[r²SCAN+rVV10] a-Si3N4 surface bearing 4.3 NH2 groups and 4.3 NH groups per nm², reaction N-H* + Si(nPr)(OMe)3 → N-Si(nPr)(OMe)2* + MeOH (Si(nPr)(OMe)3 = trimethoxy(propyl)silane), 1.16 nm² cell (remark: its edge-sharing tetrahedra may be unusually reactive; one patch of a glass that a learned potential made; the slab has a lower form): interatomic distance across the newly formed Si–N bond in the relaxed product = 1.70 angstrom
[r²SCAN+rVV10] clean GaN (10-10), reaction SiH4(g) → SiH3* + H* (dissociative adsorption; SiH3 goes to the N atom and H to the Ga atom) at two bonded surface atoms (bare Ga and bare N), 1.32 nm² cell: interatomic distance of the newly created Si-N bond in the reaction product = 1.73 angstrom, interatomic distance of the newly created H-Ga bond in the reaction product = 1.55 angstrom
[r²SCAN+rVV10] hydroxylated α-cristobalite SiO2(101) with 4.9 single silanols per nm², reaction O-SiH3* + N2H4 → O-SiH2(NHNH2)* + H2 (co-reactant's ligand exchange; following O-H* + SiH3(NiPr2) → O-SiH3* + HNiPr2; the grafted Si is bonded to one O of the surface), 1.63 nm² cell: interatomic distance of the newly created Si-N bond in the reaction product = 1.74 angstrom, interatomic distance of the newly created H-O bond in the reaction product = 1.00 angstrom
[r²SCAN+rVV10] amorphous Si2N2O with surface coverages of 1.7 nm⁻² for NH2, 3.4 nm⁻² for OH and 3.4 nm⁻² for NH, reaction OH* + aniline → NHPh* + H2O, 1.18 nm² cell (remark: its edge-sharing tetrahedra may be unusually reactive; one patch of a glass that a learned potential made; the slab has a lower form): interatomic distance across the newly formed Si–N bond in the relaxed product = 1.73 angstrom
[r²SCAN+rVV10] aminated monoclinic HfO2(001), with 3.8 bridging NH2 and 3.8 bridging OH per nm², reaction N-H* + SiMe3(NMe2) → N-SiMe3* + HNMe2 (first ligand exchange), 1.06 nm² cell: interatomic distance of the newly created Si-N bond in the reaction product = 1.75 angstrom
[r²SCAN+rVV10] TiN(111):NH (one NH in each N site of the next layer to grow), reaction N-H* + SiMe3(NMe2) → N-SiMe3* + HNMe2 (SiMe3(NMe2) = (dimethylamino)trimethylsilane), 0.93 nm² cell: interatomic distance across the newly formed Si–N bond in the relaxed product = 1.74 angstrom
[r²SCAN+rVV10] (2×1) Si(100) with one chlorine atom chemisorbed on each atom of the surface dimers, etch step (*Si)2(*SiCl)SiCl + NH3(g) → (*Si)2(*SiCl)Si(NH2) + HCl(g) (NH3 replacing Cl), 1.18 nm² cell: interatomic distance between the newly bonded Si and N atoms in the product = 1.71 angstrom